DFT results

PW6B95-D3(BJ)//ωB97X-D3(BJ) predicts that a gas-phase ligand-exchange intermediate (reactants WOF4 + AlI3, products WOF3I + AlFI2) (spin singlet, new bonds made and old ones not yet broken, off-path) (remark: not checked against measurements) has a ΔH(298 K) relative to separated reactants of -84.1 kJ/mol.

r2SCAN-D4//ωB97X-D3(BJ) gives the reactant complex of the gas-phase insertion MoCp2Cl2 + SiF2 → Mo(SiClF2)Cp2Cl (singlet spin state) (remark: not checked against measurements) a ΔH(298 K) relative to separated reactants of -74.8 kJ/mol.

r2SCAN-D4//ωB97X-D3(BJ) predicts that the post-reaction adduct of the vapor-phase protonolysis Ta(N(CH3)2)5 + CH3OH → Ta(N(CH3)2)4(CH3O) + HN(CH3)2 (singlet spin state) (remark: not checked against measurements) has a ΔH(298 K) relative to separated reactants of -113.7 kJ/mol.

PW6B95-D3(BJ)//ωB97X-D3(BJ) predicts that the reactant complex of the gas-phase oxidative addition NbCp(CO)3 + CH3OH → NbH(CH3O)Cp(CO)3 (singlet spin state) (remark: not checked against measurements) has a ΔH(298 K) relative to separated reactants of -92.6 kJ/mol.

PBE0-D3(BJ)//ωB97X-D3(BJ) gives the product complex for the gas-phase protonolysis reaction Ni(CH2CHCH2)2 + HI → Ni(CH2CHCH2)I + CH3CHCH2 (singlet spin state) (remark: not checked against measurements) a ΔH(298 K) relative to separated reactants of -137.2 kJ/mol.

ωB97M-V//ωB97X-D3(BJ) predicts that the reactant complex of the gas-phase protolysis MoBr4 + HCOOH → Mo(HCOO)Br3 + HBr (triplet) (remark: not checked against measurements) has a ΔH(298 K) relative to separated reactants of -61.9 kJ/mol.

r2SCAN-D4//ωB97X-D3(BJ) predicts that the prereaction complex for the ligand exchange RuH2Cl2(g) + AlH3(g) → RuH3Cl(g) + AlH2Cl(g) (on the triplet surface) (remark: not checked against measurements) has a ΔH(298 K) relative to separated reactants of -101.0 kJ/mol.

PW6B95-D3(BJ)//ωB97X-D3(BJ) predicts that the reactant complex of the gas-phase oxidative addition CoCl2 + CH3CH2I → Co(C2H5)Cl2I (quartet) (remark: not checked against measurements) has a ΔH(298 K) relative to separated reactants of -67.0 kJ/mol.